First-principles data

With r2SCAN+rVV10, we obtain for SiMe3(OMe) adsorbed on bare RuO2(110) (intact molecule, surface coverage 0.85 nm^-2) (remark: this method missed its lab check; the slab's magnetism is unchecked; the slab's magnetism is probably much exaggerated; at best metastable, as a reacted form is lower in r2SCAN+rVV10) an electronic adsorption energy ΔE_ads, exothermic negative of -2.03 eV. With r2SCAN+rVV10//rev-vdW-DF2, we obtain for SiH3CH3 on (010)-oriented NiSi with a mixed Ni/Si terminating layer (crystal axes chosen so that b < a < c) (remark: the same calculation in rev-vdW-DF2 missed its lab check) an adsorbate binding energy (negative = attractive) of -1.07 eV and a formation energy w.r.t. CH4(g) + SiH4(g) + H2(g) of -0.81 eV. With r2SCAN+rVV10, we obtain for CH4 adsorbed on bare α-MoO3(010) (coverage 0.77 per nm², intact) an electronic adsorption energy ΔE_ads, exothermic negative of -0.12 eV. Calculations on an atomic O adsorbate on a bare amorphous InGaZnO4 slab (at an adsorbate coverage of 0.86 per square nanometre) with HSE06-D3//r2SCAN+rVV10 (remark: not checked against measurements; one small patch, and a learned potential made the glass; a bond of the surface opens) yield an electronic adsorption energy ΔE_ads, exothermic negative of -2.22 eV and an adsorption energy with respect to 1/2 O2(g) of 0.50 eV. Calculations on NH3* on CO-precovered Mo(110), 7.1 CO nm⁻² (1.12 nm² of surface per periodic cell) with r2SCAN+rVV10//rev-vdW-DF2 (remark: the same calculation in rev-vdW-DF2 missed its lab check on clean surfaces) yield an adsorbate binding energy (negative = attractive) of -1.61 eV and a change in adsorption energy relative to the clean surface (positive = weaker binding) of -0.40 eV. Calculations on Ti(OEt)4 adsorbed on α-cristobalite SiO2(101) with 4.9 single silanols per nm² (intact molecule, surface coverage 0.61 nm^-2) with r2SCAN+rVV10 (remark: this method missed its lab check; counts from the monomer, though the vapour can be largely dimers) yield an electronic adsorption energy ΔE_ads, exothermic negative of -1.42 eV. Calculations on SiMe3(OH) adsorbed on bare α-Al2O3(0001) (intact molecule, surface coverage 0.73 nm^-2) with RPBE-D3//r2SCAN+rVV10 (remark: not checked against measurements; at best metastable, as a reacted form is lower in r2SCAN+rVV10) yield an electronic adsorption energy ΔE_ads, exothermic negative of -1.72 eV. With r2SCAN+rVV10, we obtain for 1,3-dimethylimidazol-2-ylidene adsorbed on amorphous HfO2 with 6.7 OH per nm² (intact molecule, surface coverage 0.84 nm^-2) (remark: not checked against measurements; one small patch, and a learned potential made the glass) an electronic adsorption energy ΔE_ads, exothermic negative of -1.71 eV. Calculations on CHF3 on Cl-terminated Si0.5Ge0.5(100)-(2×1), with one Cl per dimer atom (intact molecule, surface coverage 0.82 nm^-2) with r2SCAN+rVV10 (remark: not checked against measurements; one random arrangement of the alloy) yield an electronic adsorption energy ΔE_ads, exothermic negative of -0.20 eV. Calculations on CHCOH on the (111) surface of nickel with optB88-vdW//rev-vdW-DF2 (remark: the same calculation in rev-vdW-DF2 missed its lab check) yield an adsorbate binding energy (negative = attractive) of -3.14 eV and a formation energy w.r.t. CH4(g) + H2O(g) + H2(g) of 2.30 eV. Calculations on F2 adsorbed on hydroxylated rutile SnO2(110), with 4.7 terminal OH and 4.7 bridging OH per nm² (coverage 0.78 per nm², intact) with RPBE-D3//r2SCAN+rVV10 (remark: not checked against measurements; depends on the slab's thickness; at best metastable, as a reacted form is lower in r2SCAN+rVV10) yield an electronic adsorption energy ΔE_ads, exothermic negative of -0.25 eV. Calculations on I(ads) on HfN(100), Hf/N-terminated with RPBE//rev-vdW-DF2 (remark: the same calculation in rev-vdW-DF2 missed its lab check; the program warned about an electronic state) yield an adsorbate binding energy (negative = attractive) of -3.36 eV and a ΔE_form (ref. HI(g) and H2(g)) of -2.33 eV.